Simulation summary

When the etch step (*NH)SiF(CH3)2 + H2O(g) → *NH2 + SiF(CH3)2(OH)(g) (H2O breaking the last Si-N back bond) on α-cristobalite SiO2(101) surface with 4.9 single silanols/nm² (1.63 nm² cell) is calculated with rev-vdW-DF2//r2SCAN+rVV10 (remark: not checked against measurements), the E_ads = E(surface + reactant) − E(surface) − E(reactant) is -0.52 eV, the E(separated products) − E(separated reactants) is -0.10 eV, the ΔE_rxn from isolated reactants to adsorbed products (before desorption) is -0.68 eV and the desorption energy E_des of the volatile product is 0.58 eV.
When the reaction O-AlMeCl* + O → O-AlCl(CH2)* + OH (hydrogen abstraction by a radical; following O-H* + AlMe2Cl → O-AlMeCl* + CH4; the grafted Al is bonded to one O and two OH of the surface) on hydroxylated α-Al2O3(0001), with 15.3 bridging OH per nm² (1.37 nm² cell) is calculated with r2SCAN+rVV10 (remark: not checked against measurements; no other adsorption site was searched), the E(pre-reaction complex) − E(surface) − E(gas-phase reactant) is -0.56 eV.
We ran RPBE//r2SCAN+rVV10 on the etch step (*Si)2SiBr2 + HF(g) → (*Si)SiBr2F + *SiH (HF breaking the Si-Si back bond; once the site has reacted with 1 Br2) on Br/Si(100)-(2×1) with Br-Si-Si-Br dimers (1.18 nm² cell) (remark: not checked against measurements; includes the strain of a crowded layer; one ligand starts as a bridge to another atom) and found that its E_ads = E(surface + reactant) − E(surface) − E(reactant) is -0.01 eV, its product energy relative to the separated reactants is -0.13 eV and its reaction energy E_rxn of product formation at the best site located, referenced to infinitely separated reactants is -0.97 eV.
When the etch step (*Ge)2(*GeH)GeI + HI(g) → (*Ge)2GeI2 + *GeH2 (HI breaking the Ge-Ge dimer bond) on H/Ge(100)-(2×1) with H-Ge-Ge-H dimers (1.28 nm² cell) is calculated with r2SCAN+rVV10 (remark: not checked against measurements), the E_ads = E(surface + reactant) − E(surface) − E(reactant) is -0.22 eV and the product energy relative to the separated reactants is -0.21 eV.
When the etch step (*N)2SiF2 + H2O(g) → (*N)SiF2(OH) + *NH (H2O breaking the Si-N back bond; once the site has reacted with 1 HF; the site also has a dative bond to *NH2) on β-Si3N4(0001) slab covered with 6.0 F/nm² and 6.0 NH/nm² (1.50 nm² cell) is calculated with r2SCAN+rVV10 (remark: not checked against measurements), the E_ads = E(surface + reactant) − E(surface) − E(reactant) is -0.43 eV.
When the reaction AsH3(g) + CH3* → AsH2* + CH4(g) (exchange with a surface group; the molecule's H atom bonds to the surface group's C atom, and the rest of the molecule stays on the surface) at a surface In atom on otherwise clean InP(110) surface (a neighbouring P bears H, 1.47 nm² cell) is calculated with RPBE//r2SCAN+rVV10 (remark: not checked against measurements), the adsorption energy before reaction, E(adsorbed) − E(separated) is -0.07 eV, the energy of reaction between isolated reactants and isolated products is -1.01 eV, the energy of reaction from isolated reactants to adsorbed products, before any product desorbs is -0.84 eV and the desorption energy E_des (gaseous product) is -0.17 eV.
When the reaction GeH4(g) → GeH3* + H* (dissociative adsorption) at two neighbouring atoms of a step's edge (bare C and bare C) on bilayer-stepped 4H-SiC(0001), otherwise H-saturated (2.62 nm² cell) is calculated with HSE06-D3(BJ)//r2SCAN+rVV10 (remark: not checked against measurements), the adsorption energy before reaction, E(adsorbed) − E(separated) is -0.33 eV and the reaction energy from separated reactants to product is -4.02 eV.
We ran RPBE//r2SCAN+rVV10 on the reaction O-TiF3* + H2O → O-TiF2(OH)* + HF (co-reactant's ligand exchange; following O-H* + TiF4 → O-TiF3* + HF; the grafted Ti is bonded to one O and one OH of the surface) on hydroxylated anatase TiO2(001), with 4.7 terminal OH per nm² (1.28 nm² cell) (remark: not checked against measurements) and found that its adsorption energy before reaction, E(adsorbed) − E(separated) is -0.15 eV, its energy of reaction between isolated reactants and isolated products is 0.51 eV, its reaction energy from separated reactants to separated products, best site found is 0.67 eV, its energy of reaction from isolated reactants to adsorbed products, before any product desorbs is 0.33 eV and its desorption energy E_des (gaseous product) is 0.18 eV.
When the ligand transfer Cl* + Sn(acac)2 → acac* + SnCl(acac), which hands acac to a top Cu atom (originally bonded to 4 Cl) on (001) facet of CuCl2 (1.67 nm² cell) is calculated with HSE06-D3(BJ)//r2SCAN+rVV10 (remark: not checked against measurements; a lower magnetic state may exist; its electronic state is in doubt; the gas is oxidised by the surface as it binds), the E_ads of the reactant prior to reaction (more negative = stronger binding) is -1.22 eV.
When the reaction SbH3(g) → SbH2* + H* (dissociative adsorption) at the two atoms of one dimer (bare As and bare As) on β phase of the clean GaAs(001)-c(4×4) surface (the dimer is the middle one of its block, 1.28 nm² cell) is calculated with rev-vdW-DF2//r2SCAN+rVV10 (remark: not checked against measurements), the adsorption energy before reaction, E(adsorbed) − E(separated) is -0.29 eV.
We ran HSE06-D3(BJ)//r2SCAN+rVV10 on the reaction Ga(CH3)3(g) → Ga(CH3)2* + CH3* (dissociative adsorption; Ga(CH3)2 goes to the P atom and CH3 to the Ga atom) at two bonded surface atoms (bare Ga and bare P) on unpassivated clean GaAs(110) surface (1.35 nm² cell) (remark: not checked against measurements) and found that its adsorption energy before reaction, E(adsorbed) − E(separated) is -1.25 eV and its reaction energy from separated reactants to product is -1.80 eV.